Computed values

* amorphous InGaZnO4 (cooled at 3 K/ps), Ga atom (with a share of the trapped electrons; neighbours O at 1.85, 1.89 and 1.91 Å; nearest metal Ga at 2.57 Å; 1.72 Å from the defect) at an O vacancy (charge 0; the missing O was bonded to 1 In and 2 Ga; nearest metals Ga at 1.5 Å, Ga at 1.7 Å, In at 2.4 Å, In at 3.2 Å and Ga at 3.6 Å): LAK ΔSCF on r2SCAN geometries (remark: not checked against measurements; a learned potential made the glass) core-level Ga 2p binding-energy shift (relative to its element's mean in the defect-free film) -0.20 eV